First-principles data

Calculations on Ta2MoS2Se4 (P3m1) with rev-vdW-DF2 yield an optical reflectance for 589 nm light of 38.15 %, an index of refraction n for 589 nm light of 3.963, an extinction coefficient k at 589 nm of 0.999, an index of refraction n for 193 nm light of 1.675 and an extinction coefficient k at 193 nm of 2.204. Calculations on cubic Sc-Ru-Ir compound Sc$_{2}$RuIr (#225) with LDA yield a DOS near E$_{F}$ (about ±0.2 eV) of 0.421 states/eV per atom, a mean Fermi velocity ⟨v$_{F}$⟩ of 7.751 10⁵ m/s, a Hill-averaged shear modulus G$_{H}$ of 81.79 GPa, a Hill Young's modulus E$_{H}$ of 213.8 GPa, an elastic constant C$_{11}$ of 311.0 GPa and an elastic constant C$_{12}$ of 121.0 GPa. With r²SCAN, we obtain for Pb2TaNbO7 (Amm2) a ρ$_{calc}$ of 8.591 g/cc, an avg. NN distance r$_{NN}$ of 2.050 Å, an a of 5.764 Å, a unit-cell parameter b of 3.991 Å, a length of lattice vector c of 26.89 Å and a mean first-shell distance at the Pb site of 2.710 Å. With PBEsol+SOC, we obtain for tetragonal Ni-Co-Al compound NiCo$_{6}$Al (#123) a calculated band gap E$_{g}$ of 0.0 eV. Calculations on trigonal MoReS$_{4}$ (molybdenum rhenium sulfide) (#164) (at a pressure of 0.5 GPa) with r²SCAN+D3(BJ) yield an a of 3.182 Å, a length of lattice vector c of 24.07 Å, a ρ$_{calc}$ of 6.460 g/cc, an avg. NN distance r$_{NN}$ of 2.393 Å, a d$_{min}$(Re–first shell) of 2.376 Å and a maximum distance from Re to its first-shell neighbors of 2.394 Å. With AM05+SOC, we obtain for rhombohedral LaNi$_{2}$TaO$_{6}$ (lanthanum nickel tantalum oxide) (#146) a magnetic moment per atom of 0.0 μB/atom. With r²SCAN, we obtain for hexagonal Ni-Pd-In-Bi compound Ni$_{3}$PdInBi (#187) a ρ$_{calc}$ of 10.84 g/cc, an avg. NN distance r$_{NN}$ of 2.546 Å, an a of 4.465 Å, a length of lattice vector c of 5.378 Å and an avg. NN distance at the Pd site (11 neighbors) of 2.805 Å. With SevenNet-0 (machine-learned potential), we obtain for monoclinic Pb$_{2}$LaBiO$_{6}$ (lead lanthanum bismuth oxide) (#12) (using the Ba$_{2}$LaBiO$_{6}$ cell parameters) a bulk modulus B$_{0}$ of 78 GPa. Calculations on CoIn4 (Im-3m) with RPA@PBEsol (remark: doubtful: it includes the strain energy of another functional's geometry) yield an E$_{form}$ of 0.0 eV/atom. Calculations on IrRhZnAl (F-43m) with r²SCAN yield an a of 5.975 Å, a ρ$_{calc}$ of 12.07 g/cc and an avg. NN distance r$_{NN}$ of 2.587 Å. With r²SCAN, we obtain for tetragonal Pb$_{4}$SnS$_{3}$Se$_{2}$ (#139) (-2% uniaxial deformation along [110]) a volume per atom of 27 Å3/atom. With HSE, we obtain for Ta2VSiC4 (P3m1) an E$_{form}$ of 0.0 eV/atom. Calculations on NbIr2Co (P4/mmm) with r²SCAN yield an elastic constant C$_{13}$ of 222.7 GPa, an elastic constant C$_{33}$ of 485.3 GPa, an elastic constant C$_{44}$ of 216.2 GPa, a ν$_{VRH}$ of 0.251, a polycrystalline longitudinal sound velocity of 5.875 km/s and a transverse acoustic velocity v$_{T}$ in polycrystalline form of 3.389 km/s. With optB88-vdW, we obtain for tetragonal LaPtGaN (lanthanum platinum gallium nitride) (#129) (+1.2% uniaxial deformation along [100]) a calculated band gap E$_{g}$ of 0.0 eV. Calculations on tetragonal BaAl$_{2}$NbO$_{6}$ (barium aluminum niobium oxide) (#121) (at a pressure of 2 GPa) with r²SCAN yield a volume per atom of 10 Å3/atom. Calculations on orthorhombic VTiTaB$_{3}$ (vanadium titanium tantalum boride) (#44) with MS2 yield a calculated band gap E$_{g}$ of 0.0 eV.